compound; space group; case; method; remark; result
GdIr2Ga2; I4/mmm; +1% uniaxial strain along [001]; GGA-PBEsol; -; lowest optical phonon frequency at Γ (imaginary shown as negative) 72.77 cm-1
In₂Sn; C2/m, no. 12; -; optB86b-vdW; doubtful: it includes the strain energy of another functional's geometry; heat of formation 0.0 eV/atom
Ta₂NiAl₃; P6₃/mmc, no. 194; -; HSE; -; heat of formation -0.5 eV/atom
CdAsP; I2₁2₁2₁, no. 24; -; HSE; -; theoretical min. direct gap 1.774 eV